First-principles data

Q: What does LDA on r²SCAN+rVV10 geometries give for an unsupported 6-cation-layer (001) slab cleaved from ferroelectric o-ZrO₂ (Pca21) (polar axis c, with 1 × (F⁻ added on the positive face and H⁺ added on the negative face) per 27 Å² cell) (remark: not checked against measurements; sensitive to the arrangement of H)?
A: The vacuum level difference between the polar faces (positive minus negative) is -0.17 eV.

Task: estimate the r²SCAN on r²SCAN+rVV10 geometries result for an unsupported 2-cation-layer (001) slab cleaved from ferroelectric o-HfO₂ (Pca21) (polar axis c, with 2 H2O taken up on each face and 1 × (H⁺ taken off on the positive face and H⁺ added on the negative face) per 26 Å² cell) (remark: not checked against measurements; sensitive to the arrangement of H).
Answer: vacuum level difference between the polar faces (positive minus negative) -0.16 eV

Task: estimate the LDA on r²SCAN+rVV10 geometries result for a free-standing (001) film of 4 cation layers cut from polar orthorhombic (Pca21) Hf0.5Zr0.5O2 (polar axis c, Hf and Zr in alternate planes, with 2 H2O taken up on each face per 26 Å² cell, faces named by its polarization as cut) (remark: not checked against measurements; the film left that phase as it relaxed, and what it became depends on the search; sensitive to the arrangement of H).
Answer: vacuum level difference between the polar faces (positive minus negative) 0.01 eV